crystal	symmetry	system	theory	remark	result
W	Im-3m	step along [1-10] on the (110) surface, vicinal (7 7 -2), 11.1 Å terraces, step height 1 ML, no reconstruction, W site with CN = 13 for r_cut = 3.28 Å	PBEsol	-	displacement u⊥ from the bulk lattice site (normal to the vicinal plane, positive outwards) 0.08 angstrom; mean signed deviation of bond lengths from their bulk values -0.4 %; centroid of the occupied d-projected DOS with respect to EF -2.81 eV
(2 1 0)-oriented MgO surface	Fm-3m	Mg atom 1.04 Å beneath the outermost atom of a relaxed 1×1 slab, Mg–O-terminated on both sides, thickness 15.9 Å, interlayer spacing 0.94 Å at the cleavage plane	r2SCAN	-	vertical shift from the bulk lattice site (positive towards the vacuum) -0.09 angstrom; lateral atomic relaxation from the bulk-truncated position 0.03 angstrom; Bader charge 1.66 e; minimum Mg-O distance 1.983 angstrom
Ag	Fm-3m	step along [001] on the (110) surface, unreconstructed, one layer high, from the vicinal (650) surface with terraces 15.8 Å wide, for the Ag atom with 6 neighbours within 3.44 Å	PBEsol	-	displacement u⊥ from the bulk lattice site (normal to the vicinal plane, positive outwards) -0.18 angstrom; mean signed deviation of bond lengths from their bulk values -2.4 %; centroid of the occupied d-projected DOS with respect to EF -4.00 eV
MgF2	P42/mnm	(100) surface, rutile-type structure, 18.4 Å slab, relaxed in the 1×1 cell, cut between atomic planes 0.49 Å apart, with F outermost on both sides, for the F atom 1.81 Å below the outermost atom	r2SCAN	-	vertical shift from the bulk lattice site (positive towards the vacuum) 0.08 angstrom; lateral atomic relaxation from the bulk-truncated position 0.10 angstrom; Bader charge -0.87 e; minimum F-Mg distance 1.963 angstrom
Cu	Fm-3m	step along [001] on the (110) surface, vicinal (650), 13.9 Å terraces, step height 1 ML, no reconstruction, Cu site with CN = 6 for r_cut = 3.03 Å	PBEsol	-	displacement u⊥ from the bulk lattice site (normal to the vicinal plane, positive outwards) -0.15 angstrom; mean signed deviation of bond lengths from their bulk values -2.7 %; centroid of the occupied d-projected DOS with respect to EF -2.30 eV
CoSi2	-	open step along [11-2] on the (111) surface, fluorite structure, unreconstructed, Si-Co-Si trilayer-terminated terraces, single-layer step, vicinal (132) surface, terrace width 7.5 Å, most stable edge termination in PBEsol at mid-range chemical potentials, lowest-coordinated atom 5-fold Si, 1 excess Si per period relative to bulk and terraces, for the 7-fold coordinated Si atom (cutoff 2.76 Å)	PBEsol	-	displacement u⊥ from the bulk lattice site (normal to the vicinal plane, positive outwards) 0.00 angstrom; mean signed deviation of bond lengths from their bulk values -0.3 %
Ga2O3	C2/m	(-201) surface, β-gallia-type structure, axes b < c < a, β = 104°, 18.8 Å slab, relaxed in the 1×1 cell, a corrugated cut whose sides interlock by 0.03 Å, with Ga outermost on both sides, for the Ga atom 1.22 Å below the outermost atom	r2SCAN	-	vertical shift from the bulk lattice site (positive towards the vacuum) -0.15 angstrom; lateral atomic relaxation from the bulk-truncated position 0.89 angstrom; Bader charge 1.90 e; minimum Ga-O distance 1.803 angstrom
RuAl	Pm-3m	step along [1-10] on the (110) surface, unreconstructed, one layer high, from the vicinal (5 5 -1) surface with terraces 14.9 Å wide, second lowest-energy edge termination in PBEsol at midway chemical potentials, whose least coordinated atom is Ru with 7 neighbours, with 0.5 fewer Al atoms per period than the crystal and its terraces would have, for the Ru atom with 7 neighbours within 3.09 Å	PBEsol	-	displacement u⊥ from the bulk lattice site (normal to the vicinal plane, positive outwards) -0.33 angstrom; mean signed deviation of bond lengths from their bulk values -5.5 %; centroid of the occupied d-projected DOS with respect to EF -2.03 eV
Ru	P6_3/mmc	step along [0001] on the (10-10) surface, single-height step modelled by the stepped (2-1-10) surface without reconstruction, terraces 4.0 Å across ending in two closely spaced planes, edge termination ranked second in stability by PBEsol, whose most undercoordinated atom is 5-coordinate Ru, averaged across the 9-coordinate Ru atoms counting neighbours out to 3.15 Å	PBEsol	-	displacement u⊥ from the bulk lattice site (normal to the vicinal plane, positive outwards) 0.01 angstrom; mean signed deviation of bond lengths from their bulk values -0.1 %; centroid of the occupied d-projected DOS with respect to EF -2.91 eV
Ir	Fm-3m	B step (close-packed, with a triangular microfacet) on the (111) surface, unreconstructed, one layer high, from the vicinal (221) surface with terraces 7.8 Å wide, for the Ir atom with 11 neighbours within 3.25 Å	PBEsol	-	displacement u⊥ from the bulk lattice site (normal to the vicinal plane, positive outwards) 0.08 angstrom; mean signed deviation of bond lengths from their bulk values 0.1 %; centroid of the occupied d-projected DOS with respect to EF -3.55 eV
(3 1 1)-oriented TiN surface	Fm-3m	15.3 Å slab, relaxed (1×1) cell, cleaved between planes 0.64 Å apart, N- and Ti-terminated faces, Ti atom 2.39 Å below the topmost atom of the Ti-terminated face	r2SCAN	r2SCAN probably overstates the clean faces' magnetism	vertical shift from the bulk lattice site (positive towards the vacuum) -0.02 angstrom; lateral atomic relaxation from the bulk-truncated position 0.04 angstrom; Bader charge 1.75 e; minimum Ti-N distance 2.096 angstrom; atomic magnetic moment 0.00 μB
(1 0 0)-oriented BaTiO3 surface	P4mm	tetragonal perovskite structure, 15.9 Å slab, relaxed in the 1×1 cell, cut between atomic planes 1.99 Å apart, with Ti and O outermost on one side and Ba and O on the other, on the side cut with Ti and O outermost, for the outermost O atom	r2SCAN	in r2SCAN the structure is unstable, or nearly so, even before it's strained; may depend on the slab's thickness	vertical shift from the bulk lattice site (positive towards the vacuum) 0.04 angstrom; lateral atomic relaxation from the bulk-truncated position 0.11 angstrom; Bader charge -1.24 e; minimum O-Ti distance 1.855 angstrom
Ta	Im-3m	step along [1-10] on the (110) surface, vicinal (9 9 -2), 14.8 Å terraces, step height 1 ML, no reconstruction, Ta site with CN = 9 for r_cut = 3.41 Å	PBEsol	-	displacement u⊥ from the bulk lattice site (normal to the vicinal plane, positive outwards) -0.14 angstrom; mean signed deviation of bond lengths from their bulk values -2.0 %; centroid of the occupied d-projected DOS with respect to EF -1.55 eV
WC	P-6m2	(0001) surface, WC-type structure, 17.0 Å slab, relaxed in the 1×1 cell, cut between atomic planes 1.42 Å apart, with C outermost on one side and W on the other, on the side cut with C outermost, for the outermost C atom	r2SCAN	-	vertical shift from the bulk lattice site (positive towards the vacuum) -0.27 angstrom; lateral atomic relaxation from the bulk-truncated position 0.00 angstrom; Bader charge -0.91 e; minimum C-W distance 1.999 angstrom
(0 1 0)-oriented NiSi surface	Pnma	MnP-type structure, axes b < a < c, 16.7 Å slab, relaxed in the 1×1 cell, cut between atomic planes 1.67 Å apart, with Ni and Si outermost on both sides, for the outermost Si atom	r2SCAN	-	vertical shift from the bulk lattice site (positive towards the vacuum) -0.05 angstrom; lateral atomic relaxation from the bulk-truncated position 0.09 angstrom; Bader charge 0.38 e; minimum Si-Ni distance 2.251 angstrom
(1 1 0)-oriented HfN surface	Fm-3m	slab thickness 16.0 Å, 1×1 surface unit cell, geometry optimized, interplanar distance at the cut 1.60 Å, mixed Hf/N termination on both faces, N at depth 0.09 Å from the uppermost atom	r2SCAN	r2SCAN probably overstates the clean faces' magnetism	vertical shift from the bulk lattice site (positive towards the vacuum) -0.12 angstrom; lateral atomic relaxation from the bulk-truncated position 0.00 angstrom; Bader charge -1.76 e; minimum N-Hf distance 2.116 angstrom; atomic magnetic moment 0.00 μB